Li<sub>2</sub>Ga<sub>2</sub>S<sub>3</sub>Se (C2)
functional: HSE06
crystallographic density D<sub>x</sub>: 3.274 g/cc
average nearest-neighbor distance ⟨d<sub>NN</sub>⟩: 2.337 Å
lattice parameter along the a axis: 11.83 Å
b-axis length: 5.615 Å
lattice parameter c: 5.682 Å
angle between the a and c axes of the conventional cell: 118.0 deg

copper cadmium tin sulphide (I-4)
functional: PBEsol
crystallographic density D<sub>x</sub>: 4.880 g/cc
average nearest-neighbor distance ⟨d<sub>NN</sub>⟩: 2.326 Å
lattice parameter along the a axis: 5.475 Å
lattice parameter c: 11.04 Å
mean distance d<sub>avg</sub> of the 4 nearest atoms from the Cd site: 2.517 Å
expt.: Cu2CdSnS4 (tetragonal, I-42m): density 4.766 g/cm³ (X-ray density)

MgGa<sub>2</sub>HfO<sub>6</sub> (R3)
functional: r²SCAN
crystallographic density D<sub>x</sub>: 6.941 g/cc
average nearest-neighbor distance ⟨d<sub>NN</sub>⟩: 1.948 Å
lattice parameter along the a axis: 5.135 Å
lattice parameter c: 13.78 Å
mean distance d<sub>avg</sub> of the 6 nearest atoms from the Hf site: 2.092 Å

Fe<sub>2</sub>NiZnC (P4/mmm)
functional: r²SCAN
crystallographic density D<sub>x</sub>: 7.560 g/cc
average nearest-neighbor distance ⟨d<sub>NN</sub>⟩: 2.052 Å
Fe–neighbour distance averaged over the 2 closest atoms: 1.895 Å
Ni–neighbour distance averaged over the 2 closest atoms: 1.894 Å

NiCo2Sn2 (P-6m2)
functional: r²SCAN
remark: not the ground state
crystallographic density D<sub>x</sub>: 8.870 g/cc
average nearest-neighbor distance ⟨d<sub>NN</sub>⟩: 2.472 Å
lattice parameter along the a axis: 4.218 Å
lattice parameter c: 5.030 Å
mean distance d<sub>avg</sub> of the 11 nearest atoms from the Co site: 2.701 Å

AlTaPt<sub>2</sub> (Pmm2)
functional: r²SCAN
crystallographic density D<sub>x</sub>: 15.91 g/cc
average nearest-neighbor distance ⟨d<sub>NN</sub>⟩: 2.682 Å
lattice parameter along the a axis: 2.763 Å
b-axis length: 4.595 Å
lattice parameter c: 4.917 Å
mean distance d<sub>avg</sub> of the 12 nearest atoms from the Al site: 2.813 Å

Ba<sub>2</sub>SrNa (P4mm)
functional: r²SCAN
crystallographic density D<sub>x</sub>: 2.762 g/cc
average nearest-neighbor distance ⟨d<sub>NN</sub>⟩: 4.079 Å
lattice parameter along the a axis: 4.612 Å
lattice parameter c: 10.89 Å
mean distance d<sub>avg</sub> of the 14 nearest atoms from the Na site: 4.375 Å

Li2HfZnIn2 (I4mm)
functional: r²SCAN
crystallographic density D<sub>x</sub>: 7.502 g/cc
average nearest-neighbor distance ⟨d<sub>NN</sub>⟩: 2.797 Å
lattice parameter along the a axis: 4.530 Å
lattice parameter c: 21.03 Å
Zn–neighbour distance averaged over the 8 closest atoms: 2.818 Å
In–neighbour distance averaged over the 8 closest atoms: 2.893 Å

W2AlRh (Pmm2)
functional: r²SCAN
crystallographic density D<sub>x</sub>: 13.78 g/cc
average nearest-neighbor distance ⟨d<sub>NN</sub>⟩: 2.629 Å
lattice parameter along the a axis: 2.749 Å
b-axis length: 4.453 Å
lattice parameter c: 4.897 Å
mean distance d<sub>avg</sub> of the 12 nearest atoms from the Al site: 2.764 Å

Mg<sub>4</sub>AlSn (P4/mmm)
functional: r²SCAN
crystallographic density D<sub>x</sub>: 2.685 g/cc
average nearest-neighbor distance ⟨d<sub>NN</sub>⟩: 2.881 Å
lattice parameter along the a axis: 4.714 Å
lattice parameter c: 6.761 Å
mean distance d<sub>avg</sub> of the 8 nearest atoms from the Al site: 2.872 Å

Hf2W (C2/m)
functional: PBEsol
crystallographic density D<sub>x</sub>: 15.54 g/cc
average nearest-neighbor distance ⟨d<sub>NN</sub>⟩: 2.774 Å
lattice parameter along the a axis: 10.59 Å
b-axis length: 3.267 Å
lattice parameter c: 7.117 Å
angle between the a and c axes of the conventional cell: 110.1 deg

HgB2Si8N8 (P-3m1)
functional: r²SCAN+D3(BJ)
crystallographic density D<sub>x</sub>: 2.610 g/cc
average nearest-neighbor distance ⟨d<sub>NN</sub>⟩: 1.651 Å
lattice parameter along the a axis: 8.217 Å
lattice parameter c: 6.082 Å
⟨d<sub>NN</sub>⟩ for Si: 1.593 Å

CaPt<sub>2</sub>GaSi (I4mm)
functional: r²SCAN
crystallographic density D<sub>x</sub>: 9.783 g/cc
average nearest-neighbor distance ⟨d<sub>NN</sub>⟩: 2.581 Å
lattice parameter along the a axis: 4.175 Å
lattice parameter c: 10.29 Å
mean distance d<sub>avg</sub> of the 4 nearest atoms from the Pt site: 2.478 Å

rock-salt strontium monoxide (Fm-3m)
functional: r²SCAN+rVV10
crystallographic density D<sub>x</sub>: 5.066 g/cc
average nearest-neighbor distance ⟨d<sub>NN</sub>⟩: 2.570 Å
lattice parameter along the a axis: 5.141 Å
Sr–neighbour distance averaged over the 4 closest atoms: 2.570 Å
expt.: density 5.1 g/cm³ (rock-salt), a = 5.14 Å

Rh<sub>3</sub>AgGa<sub>2</sub> (P2/m)
functional: r²SCAN
crystallographic density D<sub>x</sub>: 10.85 g/cc
average nearest-neighbor distance ⟨d<sub>NN</sub>⟩: 2.577 Å
lattice parameter along the a axis: 4.396 Å
b-axis length: 2.990 Å
lattice parameter c: 6.833 Å
angle between the a and c axes of the conventional cell: 108.7 deg

CaLaIr (I4mm)
functional: r²SCAN
crystallographic density D<sub>x</sub>: 7.095 g/cc
average nearest-neighbor distance ⟨d<sub>NN</sub>⟩: 2.989 Å
lattice parameter along the a axis: 3.561 Å
lattice parameter c: 13.70 Å
mean distance d<sub>avg</sub> of the 8 nearest atoms from the Ir site: 3.013 Å